Q: What does PBEsol give for Sn substituting for Fe in Fe3Ge (Pm-3m) (16.7% Sn)?
A: The density of states within about 0.4 eV of the Fermi level is 0.819 states/eV per atom, the spin polarisation near the Fermi level is 20.31 %, the net spin moment of the cell is 4.003 μB and the largest spin moment on one atom is 2.640 μB.

Q: What does r2SCAN+D3(BJ)-ATM give for the point defect O_i^0 in cubic NaIn3 (Pm-3m) (32-atom cell)?
A: The density of states within about 0.4 eV of the Fermi level is 0.362 states/eV per atom.

Q: What does HSE12 give for a neutral Bi-on-Pd antisite in Bi2Pd (Pa-3) (24-atom cell)?
A: The density of states within about 0.4 eV of the Fermi level is 0.407 states/eV per atom.

Q: What does r2SCAN give for the point defect Au_Cu (site 1 of 2) in tetragonal Cu3AsS4 (I-42m) (1 in 12)?
A: The density of states within about 0.4 eV of the Fermi level is 0.191 states/eV per atom.

Task: estimate the HSE06 result for the point defect Pb_Tl in trigonal LaPdTl (P31m) (1 in 9).
Answer: density of states within about 0.4 eV of the Fermi level 0.517 states/eV per atom

Task: estimate the rVV10 result for Cl substituting for Se in NbSn4S8Se2 (P-3m1) (1 in 6).
Answer: density of states within about 0.4 eV of the Fermi level 0.281 states/eV per atom

Q: What does vdW-DF3-opt2 give for the point defect Si_Al (3-fold site) in triclinic La3Al2I2 (P-1) (1 in 8)?
A: The density of states within about 0.4 eV of the Fermi level is 0.669 states/eV per atom.

Task: estimate the MS1 result for the point defect Ga_Al in rhombohedral Sr2Al3Sn (R-3m) (1 in 12).
Answer: density of states within about 0.4 eV of the Fermi level 0.400 states/eV per atom